DFT results

Calculations on WMoO₆ (No. 11) with r2SCAN+rVV10 yield a formation energy of -2.16 eV per atom.
With r2SCAN+rVV10, we obtain for zinc-blende CdO a bulk modulus K of 111 GPa. Measurements on CdO (monteponite, Fm-3m) find a bulk modulus of 148 GPa (isothermal).